Calculated properties

DFT-r2SCAN predicts that magnesium niobate (P21/c, #14) (300 K) has an a-axis κph within one 100 nm crystallite of 4.7 W/m-K, a b-axis lattice thermal conductivity of a single 100 nm grain of 3.2 W/m-K and a κL along c in a single 100 nm grain of 3.7 W/m-K. r²SCAN + spin-orbit coupling gives conduction-band electrons in Pr2NCl3 (Ibam, #72) a thermoelectric power at 600 K and a carrier density of 1e+18 cm⁻³ of -706 μV/K, a thermoelectric power at 600 K and a carrier density of 1e+19 cm⁻³ of -508 μV/K, a thermoelectric power at 600 K and a carrier density of 1e+20 cm⁻³ of -312 μV/K and a thermoelectric power at 600 K and a carrier density of 1e+21 cm⁻³ of -130 μV/K.